TASK on r2SCAN geometries run on bulk GaSb (F-43m) in which 3.12% of the antimony sites are occupied by germanium (impurity density 5.5×10²⁰ cm⁻³), regular array of uncharged dopant atoms, r2SCAN+rVV10-optimized cell of the undoped host, spin-orbit effects omitted (remark: not checked against measurements) finished: E_V − E_F = 0.268 eV, conduction band edge energy measured from the Fermi level = 1.130 eV
DD-PBE0 on HSE06 geometries run on HfO2 (hafnium(IV) oxide) in #29, Ti_{Hf} defect, charge -1, spin 1/2, about C1 symmetry, nucleus: O with 1 Ti at 2.03 Å and 2 Hf at 2.10 Å, 2.03 Å from the atom with the most spin (remark: the electron may be partly the host's own) finished: ¹⁷O isotropic hyperfine coupling constant = 3.61 MHz, axial component of the ¹⁷O hyperfine tensor, (A∥ − A_iso)/2 = -1.75 MHz, ¹⁷O quadrupole coupling constant = 1.93 MHz, spin density integrated over the atom's Voronoi cell = 0.012 electrons
HSE06 hybrid DFT run on rhombohedral lanthanum aluminium oxide, Co_{Al} defect, M_tot = 3 μ_B at q = -1, M_tot = 2 μ_B at q = -2 (remark: such energies were too low in their lab check) finished: optical ionization energy (vertical) for electron detrapping from charge -2 = 1.26 eV, vertical emission energy for radiative hole capture at charge state -2 = 4.20 eV
RPBE run on TiAl3 (titanium trialuminide) in #139, D022 structure, [001] tensile loading, all other stress components relaxed to zero (remark: not checked against measurements; in r2SCAN an instability sets in before the peak) finished: ε_eng at peak tensile stress = 27.5 %
HSE06 ΔSCF on r2SCAN+rVV10 geometries run on OH-terminated anatase TiO2(001) (4.7 terminal OH nm⁻²), O atom (bonded to C and Si, and to Ti of the surface; one of 2 alike) of intact adsorbed Si(nPr)(OMe)3, surface coverage 0.78 nm⁻² (remark: not checked against measurements; the real surface's full reconstruction is left out) finished: core-level O 1s binding-energy shift (relative to O bonded to C and Si in gaseous Si(nPr)(OMe)3) = -0.10 eV
ωB97M-V/C-PCM//B3LYP-D4 run on the aqueous cleavage of the Ge-Si bond of GeH3-SiH3 (a cluster model of SiGe) by acid hydrolysis with H3O⁺, 3 further explicit waters, etchant at 1 mol/L, direct path with no adduct (remark: this method missed its lab check; the change with temperature is unreliable; ωB97M-V's barriers for Ge and SiGe are far above those from measured etch rates) finished: decadic logarithm of the Eyring–Polanyi rate per bond in s⁻¹ at 80 °C with etchant at 1 mol dm⁻³ = -19.3, decadic logarithm of the Eyring–Polanyi rate per bond in s⁻¹ at 160 °C with etchant at 1 mol dm⁻³ = -14.8
rev-vdW-DF2//r2SCAN+rVV10 run on silanol-terminated SiO2(101) in the α-cristobalite structure, α_OH = 4.9 OH/nm² (single silanols only), reaction O-WCl4* + NH3 → O-WCl3(NH2)* + HCl (co-reactant's ligand exchange; following O-H* + WCl5 → O-WCl4* + HCl; the grafted W is bonded to one O and one OH of the surface), 1.63 nm² simulation cell (remark: r2SCAN+rVV10 missed its lab check on barriers; a lower path may exist; the saddle may be that of another motion) finished: activation barrier from the adsorbed state = 1.53 eV, transition state energy with respect to the isolated reactants = -0.05 eV, reverse barrier from the adsorbed products = 0.30 eV, overall reaction barrier, maximum energy rise from any state to a subsequent state, including product desorption = 1.71 eV
HSE06 hybrid DFT run on Ga vacancy near the Al2SiO5/GaN(0001) interface, GaN side of interface 1, the Ga-face (0001) of GaN facing Al2SiO5, 0.8 Å in, 3 N and 1 O neighbours (remark: one site in one model; a broken-symmetry spin state; this method missed its lab check) finished: spacing of the (q/q−1) and (q+1/q) charge transition levels, U_eff = ε(q/q−1) − ε(q+1/q), at q = 0 = -0.10 eV, spacing of the (q/q−1) and (q+1/q) charge transition levels, U_eff = ε(q/q−1) − ε(q+1/q), at q = -1 = 0.57 eV
TASK on r2SCAN geometries run on zirconium-doped GeO2 in the rutile (P42/mnm) structure (Zr on 4.17% of Ge sites, 1.5×10²¹ Zr atoms per cm³), neutral dopants arranged periodically, fixed undoped r2SCAN cell, without spin-orbit interaction (remark: the same calculation in HSE06 missed its lab check) finished: theoretical Δ(E_C − E_V) on doping for the host-like band edges = 0.236 eV
PBEsol on HSE06 geometries run on diamond cubic elemental silicon in #227, Ni_{i}–Sn_{Si} center, charge +1, spin 1/2, about Cs symmetry, nucleus: Si with 1 Ni at 2.26 Å and 4 Si at 2.34 to 2.47 Å, 2.26 Å from the atom with the most spin (remark: sensitive to the k-mesh; the isotropic part lacks core polarization) finished: Fermi-contact hyperfine coupling a for silicon-29 = -4.12 MHz, ²⁹Si anisotropic hyperfine parameter b (with A∥ = a + 2b) = -5.42 MHz
rev-vdW-DF2 run on reaction Hf(CpH)(NH2)Cl* → Hf(NH2)Cl* + CpH* on Hf/N-terminated HfN(100) (remark: this method puts whole depositions too far uphill) finished: reaction energy with each species adsorbed separately = 0.50 eV
HSE06-D3(BJ)//r2SCAN+rVV10 run on Ge(111) covered by 1 ML H (one per top Ge atom), etch step (*Ge)GeI3 + I(g) → *Ge• + GeI4(g) (I• breaking the last Ge-Ge back bond), in-plane supercell area: 1.25 nm2 (remark: this method missed its lab check on barriers; a barrierless path may exist; its electronic state is in doubt; other bonds change too; semilocal DFT tends to lower or remove radicals' barriers) finished: intrinsic activation energy (relative to the adsorbed reactant) = 1.02 eV, reverse barrier from the adsorbed products = 0.55 eV, overall activation energy with desorption included, taken as the largest climb from any state to a later one = 1.24 eV
PBEsol on HSE06 geometries run on baddeleyite (zirconium(IV) oxide), Pd_{Zr} defect, -3 charge state, S = 1/2, symmetry close to C1 finished: N↑ − N↓ summed over all O atoms = 0.28 electrons, N↑ − N↓ summed over all Pd atoms = 0.66 electrons, N↑ − N↓ summed over all Zr atoms = 0.06 electrons
transition-state theory with Eckart tunneling on PW6B95-D3(BJ)//ωB97X-D3(BJ) run on gas-phase reaction Rh(acac)(COD) + CH3OH → RhH(CH3O)(acac)(COD), acac: acetylacetonate, cod: 1,5-cyclooctadiene (remark: the same calculation in ωB97M-V missed its lab check on rates; may be far slower at low pressure) finished: decadic logarithm of the reaction rate constant in cm³ per molecule per second at 100 °C in the high-pressure limit = -38.2, decadic logarithm of the reaction rate constant in cm³ per molecule per second at 200 °C in the high-pressure limit = -33.3, decadic logarithm of the reaction rate constant in cm³ per molecule per second at 300 °C in the high-pressure limit = -30.1, decadic logarithm of the reaction rate constant in cm³ per molecule per second at 400 °C in the high-pressure limit = -27.8
DFT (PBEsol) run on diffusion of the interstitial F in bulk L12 Al3Sc (remark: not checked against measurements) finished: migration energy = 0.50 eV
rev-vdW-DF2 run on the reaction Ir(EtCp)(cod)* → Ir(cod)* + (EtCp)* on Ir(211) precovered with 7.7 NH per nm², 1.82 nm² cell, cod: 1,5-cyclooctadiene (remark: the saddle has no imaginary mode on a rigid slab; DFT didn't follow the whole path) finished: transition-state Ir–C bond length for the bond being broken = 2.51 Å, q_Bader(ads) at the TS = 0.05 e, ΔE_ZPE‡ for the forward reaction = -0.07 eV
r2SCAN meta-GGA run on Mo3Al in Pm-3n, interstitial P, most stable site, P next to 3 Mo and 2 Al, host Mo displaced off the lattice sites (remark: rough, from a coarse k-mesh) finished: defect relaxation volume = 19.5 Å³
r2SCAN ΔSCF on r2SCAN+rVV10 geometries run on hydroxylated α-Al2O3(1-102), with 4.1 terminal OH and 4.1 bridging OH per nm², S atom (in C2H5S; bonded to C, and to Al of the surface; accepting 2 H bonds from O) of reacted EtSH (split into C2H5S (on Al) and H (on O)), coverage 0.82 per nm² (remark: its lab check passed, but had no case like this; other products may be lower) finished: BE(S 2p3/2) relative to E_vac of the surface prior to adsorption (single-line experimental calibration) = 166.78 eV
r2SCAN meta-GGA run on PbZrO3 (lead(II) zirconate) in #55, Fe_{Zr} defect finished: Fe local moment for q = -3 (PAW sphere) = 3.33 Bohr magnetons, Fe local moment for q = -4 (PAW sphere) = 3.48 Bohr magnetons
RPBE on rescaled r2SCAN geometries run on Au (gold) in #225, free-standing [110] nanowire (d = 2.05 nm), 55 atoms per period (remark: this method missed its lab check on elements' work functions) finished: work function Φ = 4.91 eV
LAK on r2SCAN geometries run on a-InGaO (In:Ga = 2:1), O atom (bonded to 3 In and 1 Ga at 1.93 to 2.44 Å), melt-quench model no. 6, without defects (remark: such values missed their lab check; a learned potential made the glass) finished: ¹⁷O QCC (C_Q) = 2.12 MHz
DD-r2SCAN run on beta-Si3N4 in P63/m, B on Si's site next to Mg on Si's site, in its lowest form at each charge (remark: its two charges lie on unlike sites or axes; not checked against measurements) finished: transition level ε(0/2-) measured from the VBM = 1.50 eV, ∂(ε(0/-2) − E_VBM)/∂P = -5 meV/GPa, pressure coefficient of E_C − ε(0/-2) = 19 meV/GPa
HSE06 at r2SCAN's lattice run on 3C-gallium monophosphide, H_{i}–N_{P} center, charge +1, C3v symmetry, local vibrational mode: the 2nd highest of 4, a bend or wag of H across its bond to N, 2-fold degenerate finished: harmonic mode frequency ω (64-site supercell, Brillouin zone sampled at one point) = 878 cm^-1
r2SCAN+rVV10 run on AlN(10-10), with one NH2 on each top Al and one H on each top N, N atom (in C3H10AlN2O; bonded to 2 H and N; accepting 2 H bonds from N) of the adsorbed product of the step N-AlMe(OiPr)* + N2H4 → N-Al(OiPr)(NHNH2)* + CH4 (earlier: AlMe2(OiPr) monomer binds at N-H and loses Me as CH4), coverage 1.08 per nm² (remark: the product may have lower forms) finished: interatomic distance between bonded N and H atoms = 1.02 Å, bond distance R(N–N) = 1.44 Å, shortest H-bond length H···A (accepted from N) = 2.11 Å, vertical position with respect to the top non-H surface atom prior to adsorption = 2.1 Å